Computed values

Task: estimate the RPBE result for diffusion of the pair of substitutional C and a vacancy on Si sites along the Σ11 (113)[1-10] symmetric tilt grain boundary in fluorite NiSi2 (remark: not checked against measurements; the defect's lowest form includes an antisite, and might come apart).
Answer: energy change on moving the defect from bulk NiSi2 to the boundary (negative if energetically favourable) -1.83 eV